First-principles data

formula; symmetry; system; functional; result
hafnium zirconate; P2_1; +1.2% equibiaxial strain in (010); DFT (PBEsol); "lattice constant a 5.164 Å; lattice constant b 5.135 Å; lattice constant c 5.332 Å; density 7.949 g/cm³; mean distance to the nearest neighbour 2.073 Å; shortest distance from O to its first shell of neighbours 2.030 Å"
HgZn5SeTe5; P3m1; -; PET-MAD-S 1.6 (machine-learned potential); formation energy -0.54 eV/atom
LaKO2; P6_3/mmc; -; SevenNet-0 (machine-learned potential); bulk modulus 87 GPa
WMoN2; Amm2; -; PET-OMAD-S (machine-learned potential); "transverse speed of sound in a polycrystal 3.053 km/s; elastic Debye temperature 474.0 K"
RhAgCd2; Fm-3m; -; DFT-LDA; volume 16.3 Å³/atom
BaMgTe2O7; Ama2; -; r2SCAN meta-GGA; formation energy -2.03 eV/atom
MnMoN2; P-6m2; -1% equibiaxial strain in (11-20); DFT (PBEsol); strain normal to the (11-20) plane 0.630 %
HfTi3Si2Ge2; Pmmm; -; LDA (VWN); density of states within about 0.2 eV of the Fermi level 0.583 states/eV per atom